[optB88-vdW//rev-vdW-DF2] SiF2I_ad → SiFI_ad + F_ad on IrSi (011) (Si-terminated, axes b < a < c) (remark: not checked against measurements): energy of reaction with all species adsorbed separately = -0.46 eV
[PBE0-D3(BJ) on r²SCAN+rVV10 geometries] amorphous Al2SiO5, reaction Si-O + HF → Si-F + H-O of one molecule with one Si-O bond, lowest found in a search over such bonds (remark: the same calculation in r2SCAN+rVV10 missed its lab check on reaction energies; a learned potential made the glass; the search is unsure in glasses with a metal): product-state energy with the free molecule plus empty glass as the zero of energy (negative = more stable) = -1.00 eV
[optB88-vdW//rev-vdW-DF2] surface reaction SiCl_ads + H_ads → HCl_ads + Si_ads on Mo(321) (remark: not checked against measurements): energy of reaction with all species adsorbed separately = 1.42 eV
[r²SCAN+rVV10//rev-vdW-DF2] cyclo[CH(SiH2)CHCHCHCH](a) → Cp(a) + SiH2(a) step on a CoSi(100) slab with mixed Co–Si termination (remark: not checked against measurements; the slab's lower magnetic state isn't used): energy of reaction with all species adsorbed separately = 0.43 eV